Computed values

Crystal	Functional	Remark	Reaction energy at infinite separation of the adsorbed species [eV]
the reaction Ti(CH3)CpCl2* + H* → TiCpCl2* + CH4* on Al-terminated Al3Ti(110)	rev-vdW-DF2	this method puts whole depositions too far uphill	-1.14